DFT results

## stannite CuZn2GaS4, ε_[001] = +2%, uniaxial
PBE+rVV10L results
electron band mass: 0.16 m_0

## TiSn2SiO8 in #156, P = 2 GPa
DFT-PBEsol results
electron band mass: 0.76 m_0

## silica in #139
DFT-PBE results
electron band mass: 0.60 m_0
experimental value: SiO2 (amorphous): electron mass 0.5 m_e (film, tunnelling effective mass, thermally grown thin oxide, Fowler-Nordheim tunnelling)

## La2YSc3O9 in #156
DFT (r2SCAN) results
electron band mass: 1.84 m_0

## cubic perovskite lead titanate
DFT (LDA) results
remark: doubtful
electron band mass: 0.67 m_0

## LaYAl2O6 in #123
DFT-PBEsol results
electron band mass: 0.49 m_0

## ordered Rb0.5Li0.5H in #123
DFT (r2SCAN) results
electron band mass: 0.60 m_0

## LiPb2O6I in Fm-3m
optB88-vdW results
electron band mass: 0.79 m_0

## ordered ZnS0.5Se0.5 in #156, -2.4% (0001) biaxial strain
DFT-PBEsol results
electron band mass: 0.14 m_0

## ordered Mg0.125Zn0.875O in #156, (0001) in-plane biaxial strain of -3%, no out-of-plane cell relaxation
DFT-PBEsol results
electron band mass: 0.18 m_0

## ordered Ge1.5Si1.5N4 in #159, (0001) in-plane biaxial strain of +3%, no out-of-plane cell relaxation
DFT-PBEsol results
electron band mass: 0.33 m_0

## rocksalt lithium chloride in #225, +4.5% (110) biaxial strain
DFT (r2SCAN) results
electron band mass: 0.47 m_0

## Cd2Mg6S5Se3 in P3m1
mBJ results
electron band mass: 0.38 m_0

## silver tetrafluoroborate in #63
DFT (LDA) results
electron band mass: 0.59 m_0

## GeBi2Te4, sheet, +2% uniaxial strain along a shortest lattice vector
DFT (r2SCAN) results
electron band mass: 0.11 m_0

## In3B4N7 in Cm, at 2 GPa
LAK results
electron band mass: 0.49 m_0